DFT results

hybrid DFT (HSE06) gives a (100) slab of Cu₄Au₂Pt₃ in C2/m, no. 12 (8.0 Å film) an E_vac − EF of 4.75 eV.
DFT (r2SCAN) gives a neutral Zr vacancy in ZrIn3 in I4/mmm (36-atom cell) a DOS within ~0.4 eV of EF of 0.380 states/eV per atom.
LAK predicts that AlB2-type tantalum diboride has a DOS within ~0.4 eV of EF of 0.298 states/eV per atom.
r2SCAN+D3(BJ)-ATM predicts that Cl substituting for I (site 1 of 2) in a sheet of ZrI2 (1 in 24) has an ionization energy of 4.29 eV.
hybrid DFT (HSE06) gives a (110) slab of MoW₅Nb₄ in P4/mmm, no. 123 (9.0 Å film) a computed E_gap of 0.00 eV.
TM predicts that a (101̄0) slab of AlTa in P6₃/mmc, no. 194 (12.6 Å film) has an E_vac − EF of 4.43 eV.
DFT-PBEsol gives a neutral missing chlorine atom (V_Cl) in elpasolite cesium sodium bismuth chloride (30-atom cell) a total magnetic moment per cell of 1 μ_B and a maximum atom-resolved spin moment of 0.323 μ_B.
hybrid DFT (HSE06) predicts that the (100) surface of NaBTiO4 in I-4 (12.3 Å film) has a computed E_gap of 2.36 eV.
HISS gives a neutral Zn-on-Mg antisite (site 2 of 2) in Mg6ZnAl in P3m1 (72-atom cell) a DOS within ~0.4 eV of EF of 0.327 states/eV per atom.
r2SCAN+rVV10 predicts that a neutral missing silver atom (V_Ag) (site 3 of 3) in AlAg₅ in Cmmm, no. 65 (36-atom cell) has a DOS within ~0.4 eV of EF of 0.292 states/eV per atom.
DFT (r2SCAN) predicts that Ag2GeTe3 in Cm has a DOS within ~0.4 eV of EF of 0.256 states/eV per atom.
LAK predicts that a neutral missing cadmium atom (V_Cd) in cadmium(II) oxide in I4/m, no. 87 (24-atom cell, Cd-rich) (remark: doubtful: it includes the strain energy of another functional's geometry) has an E_f of 5.31 eV.
mTASK gives a neutral missing bromine atom (V_Br) (site 2 of 2) in Ag₄Br₃I in I4̄2m, no. 121 (32-atom cell) (remark: doubtful) a total magnetic moment per cell of 1 μ_B.
DFT-PBEsol gives a (100) slab of CuTaTi in P4/nmm, no. 129 (8.0 Å film) an E_vac − EF of 3.73 eV.
hybrid DFT (HSE06) gives substitutional phosphorus on the sulfur site (P_S) (2-fold site) in a sheet of tin sesquisulfide (1 in 18) (remark: doubtful: it includes the strain energy of another functional's geometry) a substitutional energy of 2.00 eV.
DFT (r2SCAN) gives the (11-20) surface of BaIrGa2 in R-3m (6.4 Å film) a surface energy γ of 1.01 J/m^2.